Computed values

Task: estimate the HISS + transition-state theory with a kT/h prefactor result for a Ga dangling bond (backed by three N) near the interface of Al2O3 on Al0.25Ga0.75N(0001) (0.9 Å into the Al0.25Ga0.75N from interface 1, the Ga face, (0001), of Al0.25Ga0.75N against Al2O3, total charge 0, reaction: Ga-H + HF → Ga-F + H2) (remark: one path at one site in one model; an end point may not be fully relaxed; not checked against measurements).
Answer: log10 of the forward rate constant (s⁻¹) from the ZPE-corrected barrier at 125 °C 9.4 and log10 of the forward rate constant (s⁻¹) from the ZPE-corrected barrier at 400 °C 11.1

Q: What does r2SCAN + transition-state theory with a kT/h prefactor give for a Si dangling bond (backed by one Ge, one O and one Si) near the interface of HfO2/SiO2 on Si0.5Ge0.5(001) strained to Si (0.4 Å into the Si0.5Ge0.5 from interface 4, the lower (001) face of Si0.5Ge0.5 against SiO2, total charge 0, reaction: Si• + H2 → Si-H + H) (remark: one path at one site in one model; the released atom ends up bonded, not free; the same calculation in HSE06 missed its lab check)?
A: The log10 of the forward rate constant (s⁻¹) from the ZPE-corrected barrier at 125 °C is 2.3 and the log10 of the forward rate constant (s⁻¹) from the ZPE-corrected barrier at 400 °C is 6.9.